Simulation summary

* OH-terminated amorphous Al$_2$O$_3$ (7.2 OH nm⁻²), reaction O-H* + Ru(EtCp)2 → O-Ru(EtCp)* + EtCpH (Ru(EtCp)2 = bis(ethylcyclopentadienyl)ruthenium) at a full inhibitor layer of ethanol (bound by EtOH + OH* → C2H5O* + H2O; 5.4 per nm²), less one molecule per cell,, supercell area of 1.11 nm²: optB88-vdW//r2SCAN+rVV10 (remark: not checked against measurements; one patch of a glass that a learned potential made; the slab has a lower form) ΔE, separated reactants → adsorbed products 1.24 eV, E(separated products) − E(separated reactants) 1.83 eV
* OH-terminated amorphous InGaZnO$_4$ (6.9 OH nm⁻²), reaction O-H* + MoO2Cl2 → O-MoOCl2(OH)*, supercell area of 1.16 nm²: HSE06-D3(BJ)//r2SCAN+rVV10 (remark: not checked against measurements; one patch of a glass that a learned potential made; the slab has a lower form) reaction energy before product desorption, relative to the separated reactants, with the surface annealed -1.66 eV
* CH$_2$C(CH)O* → CH$_2$C(C)O* + H* on Rh(111): r2SCAN+rVV10//rev-vdW-DF2 (remark: not checked against measurements; the slab's lower magnetic state isn't used) energy change of the surface reaction, each species adsorbed on its own -0.17 eV
* the reaction Al(CH3CH(CH2)CH3)(acac)* → Al(acac)* + CH3CH(CH2)CH3* on Al-terminated θ-CuAl2(001), acac: acetylacetonate: rev-vdW-DF2 (remark: this method puts whole depositions too far uphill; the surface itself rearranges) energy change of the surface reaction, each species adsorbed on its own 0.78 eV
* bond scission in adsorbed AlH(N(CH$_3$)$_2$) yielding the adsorbates AlH and N(CH$_3$)$_2$ on the W(110) facet: r2SCAN+rVV10//rev-vdW-DF2 (remark: this method puts whole depositions too far uphill) energy change of the surface reaction, each species adsorbed on its own 0.03 eV
* CHC(O)CH$_2$O* → CHC(O)CHO* + H* on Cu(111): r2SCAN+rVV10//rev-vdW-DF2 (remark: not checked against measurements) energy change of the surface reaction, each species adsorbed on its own 0.43 eV
* Mo(NH$_3$)F$_6$(ad) → Mo(NH$_3$)F$_5$(ad) + F(ad) on β-Mo$_2$N(001) (Mo/N-terminated): rev-vdW-DF2 (remark: this method puts whole depositions too far uphill) energy change of the surface reaction, each species adsorbed on its own -0.83 eV
* fluorinated anatase TiO2(101), with 5.2 terminal F and 5.2 bridging F per nm², etch step *TiF2 + *O + HF(g) + H2O(g) → *TiF2-F + *O-H + H2O(g) (HF splitting its H-F bond over TiF2 and O, with H2O as the proton's relay), cell area 1.16 nm²: r2SCAN+rVV10 (remark: not checked against measurements; the product is barely a minimum) ΔE from separated reactants to adsorbed products, prior to desorption -0.34 eV, product desorption energy 0.76 eV